perovskite SrTiO3 with 4 Ca for Sr in 8 formula units, one quasi-random cell, (111) film at 0% biaxial strain, space group P1, pseudocubic axes a ≤ b ≤ c, single domain at 0 K and fixed strain
functional: DFT (LDA)
remark: the same calculation in r2SCAN+rVV10 missed its lab check; the perovskite cell's tilts and polarity may come from its cation order; a very soft mode makes the permittivity uncertain normal to the film; the cell is polar, so this may be a frozen ferroelectric's response; omits the quantum motion that keeps real SrTiO3 non-polar
average static dielectric constant: 276
static out-of-plane permittivity: 252
ε$_{a}$(0): 126
ε$_{b}$(0): 650
c-axis static κ: 46.8

P21/c HfO$_{2}$ co-doped with 12.5% Al and 6.25% Si on the cation sublattice, charge-compensated by vacancies on 3.12% of O sites, stress-free, one quasi-random Hf26Al4Si2O62 cell
functional: hybrid DFT (HSE06)
mean static dielectric constant at fixed strain: 16.5
ε$_{min}$^S (static, smallest principal value): 14.9
intermediate principal static κ at fixed strain: 16.9
highest principal static k value at fixed strain: 17.6

tetragonal ZrO$_{2}$ (P42/nmc) with cation sites 6.25% occupied by La and O sites 1.56% vacant for compensation and 1.56% vacant uncompensated, stress-free, one quasi-random Zr30La2O62 cell
functional: hybrid DFT (HSE06)
remark: the same calculation in r2SCAN+rVV10 missed its lab check; the tetragonal cell is distorted, and is tetragonal only on average
mean static dielectric constant at fixed strain: 51.0
ε$_{min}$^S (static, smallest principal value): 21.5
intermediate principal static κ at fixed strain: 51.0
highest principal static k value at fixed strain: 80.7

tetragonal ZrO$_{2}$ (P42/nmc) with cation sites 6.25% occupied by Y and O sites 1.56% vacant for compensation and 3.12% vacant uncompensated, stress-free, one quasi-random Zr30Y2O61 cell
functional: hybrid DFT (HSE06)
remark: the same calculation in r2SCAN+rVV10 missed its lab check
mean static dielectric constant at fixed strain: 41.1
ε$_{min}$^S (static, smallest principal value): 22.0
intermediate principal static κ at fixed strain: 46.9
highest principal static k value at fixed strain: 54.4

vacancy-compensated Zn-doped Hf$_{0.5}$Zr$_{0.5}$O$_{2}$ (monoclinic, P21/c) with 9.38% Zn on cation sites and 4.69% vacancies on O sites, stress-free, one quasi-random Zr15Hf14Zn3O61 cell
functional: hybrid DFT (HSE06)
mean static dielectric constant at fixed strain: 18.1
ε$_{min}$^S (static, smallest principal value): 15.9
intermediate principal static κ at fixed strain: 19.0
highest principal static k value at fixed strain: 19.3

HfO$_{2}$, tetragonal, S.G. P42/nmc, cation sites 3.12% Lu and 3.12% Ta, stress-free, one quasi-random Hf30LuTaO64 cell
functional: DFT-PBEsol
remark: the same calculation in r2SCAN+rVV10 missed its lab check; the cell is held, and may deform if free; functionals disagree widely
mean static dielectric constant at fixed strain: 90.0
ε$_{min}$^S (static, smallest principal value): 19.2
intermediate principal static κ at fixed strain: 92.9
highest principal static k value at fixed strain: 157.9

P42/nmc tetragonal HfO$_{2}$, Mg on 9.38% of cation sites, compensating O vacancies on 4.69% of O sites, stress-free, one quasi-random Hf29Mg3O61 cell
functional: hybrid DFT (HSE06)
remark: the same calculation in r2SCAN+rVV10 missed its lab check; the tetragonal cell is distorted, and is tetragonal only on average; nearer to cubic than to tetragonal
mean static dielectric constant at fixed strain: 28.0
ε$_{min}$^S (static, smallest principal value): 23.3
intermediate principal static κ at fixed strain: 25.5
highest principal static k value at fixed strain: 35.1

vacancy-compensated Y-doped HfO$_{2}$ (monoclinic, P21/c) with 18.8% Y on cation sites and 4.69% vacancies on O sites, stress-free, one quasi-random Hf26Y6O61 cell
functional: DFT (r2SCAN)
mean static dielectric constant at fixed strain: 17.0
ε$_{min}$^S (static, smallest principal value): 15.1
intermediate principal static κ at fixed strain: 17.5
highest principal static k value at fixed strain: 18.4